Calculated properties

compound & space group & method & ΔHf [eV/atom] \\
\hline
hafnium niobium gallium carbide HfNbGaC & Pm & PET-MAD-S 1.6 (machine-learned potential) & -0.8 \\
intermetallic Co₄AuSn₅ & P4/mmm & r2SCAN & 0.3 \\